Ni3Al4Ge3 (nickel aluminum germanide) (space group Im-3m, #229) was studied in r2SCAN, where its formation energy equals -0.18 eV per atom.
CoPd5Te4 (space group C2) was studied in r2SCAN, where its formation energy equals -0.30 eV per atom.
WSi (tungsten silicide) (space group P4/nmm, #129) was studied in r2SCAN, where its formation energy equals -0.23 eV per atom.
Within r²SCAN+rVV10, Cu2O6SeSi (space group Immm, #71) is found to have a formation energy of -1.23 eV per atom.
Within r2SCAN, Mn2Al2Sn3Si2 (manganese aluminum tin silicide) (space group I4/mmm, #139) (no spin) is found to have a formation energy of -0.07 eV per atom.
Within r2SCAN, Zr2MoN3 (zirconium molybdenum nitride) (space group Cmcm, #63) is found to have a formation energy of -1.38 eV per atom.
AsBMg4Se4 (space group Pca21, #29) was studied in r²SCAN+rVV10, where its formation energy equals -1.12 eV per atom.
MnGa3O6 (space group P1) was studied in r²SCAN+U, where its formation energy equals -2.09 eV per atom.
intermetallic Fe5Co2Al7 (space group P4/mmm, #123) was studied in r2SCAN, where its formation energy equals -0.31 eV per atom.
As3S6Sc (space group P1, #1) was studied in r²SCAN+rVV10, where its formation energy equals -0.63 eV per atom.
intermetallic MnFe (space group Pmmn, #59) was studied in r2SCAN, where its formation energy equals 0.05 eV per atom.
Within r²SCAN0, Ca11La3Sm2O14 (calcium lanthanum samarium oxide) (space group P4mm, #99) is found to have a formation energy of -2.94 eV per atom.
intermetallic BaLa5Ga3 (space group P1, #1) was studied in r2SCAN, where its formation energy equals -0.47 eV per atom.
intermetallic CaPtTl2 (space group Cmcm, #63) was studied in r2SCAN, where its formation energy equals -0.52 eV per atom.
Within r²SCAN+U, Al2VO4 (aluminum vanadium oxide) (space group Pma2, #28) is found to have a formation energy of -3.01 eV per atom.
Within r²SCAN+U, CoGa2O5 (space group Pnnm) is found to have a formation energy of -1.57 eV per atom.
NiSO4 (space group Pnma) was studied in r²SCAN+U, where its formation energy equals -1.51 eV per atom. Experimentally, NiSO4 (Cmcm) has a formation enthalpy of -872.9 kJ/mol (298.15 K).
Within r2SCAN, AgGeLiO2 (space group Cm, #8) is found to have a formation energy of -1.50 eV per atom.
Sr4CoN3 (strontium cobalt nitride) (space group P21/c, #14) was studied in r2SCAN, where its formation energy equals -0.67 eV per atom.
Within r2SCAN, AlCuN4Si2 (space group I-4, #82) is found to have a formation energy of -1.07 eV per atom.
CuFeCr4S8 (copper iron chromium sulfide) (space group F-43m, #216) was studied in r2SCAN, where its formation energy equals -0.94 eV per atom.
Cu3Ni4O7 (space group P1) was studied in r²SCAN+U, where its formation energy equals -0.98 eV per atom.
InNbTe3 (indium niobium telluride) (space group P3, #143) was studied in r²SCAN+rVV10, where its formation energy equals -0.49 eV per atom.
Nb8Si (niobium silicide) (space group C2/m, #12) was studied in r2SCAN, where its formation energy equals -0.18 eV per atom.
Within r2SCAN, Cu2ZnI4 (copper zinc iodide) (space group I-42m, #121) is found to have a formation energy of -0.41 eV per atom.
Within PBEsol, LaMoN3 (lanthanum molybdenum nitride) (space group R3c, #161) is found to have a formation energy of -1.02 eV per atom.
Within r2SCAN, Sr2MoO5 (strontium molybdenum oxide) (space group P4mm, #99) is found to have a formation energy of -2.68 eV per atom.
Within r2SCAN, BaY2Mg2C3 (barium yttrium magnesium carbide) (space group P-1, #2) is found to have a formation energy of -0.25 eV per atom.
Within r2SCAN, Li3BaHoO4 (lithium barium holmium oxide) (space group Pnma, #62) is found to have a formation energy of -2.71 eV per atom.
intermetallic FeCoPd2Pt2 (space group Amm2, #38) was studied in r2SCAN, where its formation energy equals -0.21 eV per atom.
Within r2SCAN, indium antimonate (InSbO4) (space group P21/c, #14) (no spin) is found to have a formation energy of -1.71 eV per atom.
Sc(AsF6)F2 (space group P21/c) was studied in r²SCAN+rVV10, where its formation energy equals -3.06 eV per atom.